r2SCAN + one-dimensional multiphonon theory with HSE06 coupling run on β-Si3N4 (space group P63/m), Se on N's site, on the N site with 3 Si neighbours at a mean 1.73 Å, net spin 1 μB at charge 0 and 0 μB at charge -1 (remark: one charge is never the lowest (negative U); such values missed their lab check badly, and real capture can be far faster) finished: direct multiphonon capture cross-section at 300 K (electron capture at charge 0) = 3.7e-16 cm²
HSE06 + one-dimensional multiphonon theory run on IGZO (space group P2/m, monoclinic), hafnium–vacancy complex (HfIn–VO), ordered cation sublattice, In site [6 O, avg. 2.19 Å] and O site [1 Ga + 3 In, avg. 2.15 Å], net moment 0 μB (charge +3) and 1 μB (charge +2) (remark: one charge is never the lowest (negative U); the pair isn't bound at some charges; from an extrapolated curve; near or past the s-wave limit, so it only shows fast capture; such values missed their lab check badly, and real capture can be far faster) finished: direct multiphonon capture cross-section at 300 K (electron capture at charge +3) = 8.6e-13 cm², direct multiphonon capture cross-section at 150 K (electron capture at charge +3) = 4.5e-13 cm², direct multiphonon capture cross-section at 450 K (electron capture at charge +3) = 1.1e-12 cm², direct multiphonon capture coefficient at 300 K (electron capture at charge +3) = 2e-05 cm³/s, activation energy of the capture cross-section near 300 K (electron capture at charge +3) = 0.02 eV
HSE06 + one-dimensional multiphonon theory run on diamond cubic silicon, aluminum–vacancy complex (AlSi–VSi), spin state with total moment 1 μB for defect charge 0 and 2 μB for defect charge -1 (remark: the spin is unsure; other routes probably dominate; such values missed their lab check badly, and real capture can be far faster) finished: direct multiphonon capture cross-section at 300 K (electron capture at charge 0) = 2.1e-23 cm², direct multiphonon capture cross-section at 450 K (electron capture at charge 0) = 4.1e-21 cm², direct multiphonon capture coefficient at 300 K (electron capture at charge 0) = 4.4e-16 cm³/s, activation energy of the capture cross-section near 300 K (electron capture at charge 0) = 0.37 eV
DD-r2SCAN + one-dimensional multiphonon theory with HSE06 coupling run on zinc blende Si0.5Ge0.5, antimony–vacancy complex (SbSi–VGe), ordered compound, not a random alloy, M_tot(q = 0) = 1 μB, M_tot(q = -1) = 0 μB (remark: the same atoms are lower as another defect; may be a broken-symmetry spin state; it has rearranged away from the named sites; a lower electronic state was found; the carrier changes its orbital on the way; a real capture probably passes through an excited state; one vibration describes it poorly; from an extrapolated curve; such values missed their lab check badly, and real capture can be far faster) finished: direct multiphonon capture cross-section at 300 K (electron capture at charge 0) = 9.4e-20 cm²
HSE06 + one-dimensional multiphonon theory run on zinc blende indium(III) phosphide (space group F-43m, cubic), gallium substituting for phosphorus (GaP), spin state with total moment 1 μB for defect charge -1 and 0 μB for defect charge -2 (remark: from an extrapolated curve; other routes probably dominate; such values missed their lab check badly, and real capture can be far faster) finished: direct multiphonon capture cross-section at 300 K (hole capture at charge -2) = 3e-24 cm², direct multiphonon capture cross-section at 450 K (hole capture at charge -2) = 5.2e-22 cm², direct multiphonon capture coefficient at 300 K (hole capture at charge -2) = 4.2e-17 cm³/s
DD-r2SCAN + one-dimensional multiphonon theory with HSE06 coupling run on monoclinic HfO2 (space group P21/c), La on Hf's site next to interstitial H, net spin 1 μB at charge +1 and 0 μB at charge 0, in a metastable form at charge 0 (remark: the host also self-traps holes; from an extrapolated curve; such values missed their lab check badly, and real capture can be far faster) finished: direct multiphonon capture cross-section at 300 K (hole capture at charge 0) = 4.7e-15 cm²
HISS + one-dimensional multiphonon theory with HSE06 coupling run on wurtzite aluminum nitride (space group P63mc, hexagonal), carbon substituting for nitrogen (CN), spin state with total moment 2 μB for defect charge +1 and 1 μB for defect charge 0 (remark: from an extrapolated curve; such values missed their lab check badly, and real capture can be far faster) finished: direct multiphonon capture cross-section at 300 K (hole capture at charge 0) = 1.3e-15 cm²
HISS + one-dimensional multiphonon theory with HSE06 coupling run on 4H-silicon carbide (space group P63mc, hexagonal), rhodium interstitial (Rh_i), total magnetic moment 2 μB for q = +1 and 1 μB for q = 0, metastable configuration at q = +1 (remark: from an extrapolated curve; such values missed their lab check badly, and real capture can be far faster) finished: direct multiphonon capture cross-section at 300 K (hole capture at charge 0) = 1.9e-19 cm²